With MS-B86bl, we obtain for Co-site Pb in Ta2Co (I4/mcm, tetragonal) (1 out of 8) (remark: doubtful: it includes the strain energy of another functional's geometry) an energy of substitution of 3.00 eV.
With DFT (r2SCAN), we obtain for Au substituting for Cu in LuCuAs2 (P4/nmm) (1 in 8) an energy of substitution of 0.58 eV.
With MACE-MPA-0+D3(BJ) (machine-learned potential), we obtain for Bi substituting for Cd in wurtzite-stannite Cu2CdGeS4 (Pmn21) (1 in 4) an energy of substitution of 1.31 eV.
With MS1, we obtain for Ag-site Mg in CaAgBi (Cmc21, orthorhombic) (1 out of 8) (remark: doubtful: it includes the strain energy of another functional's geometry) an energy of substitution of 0.63 eV.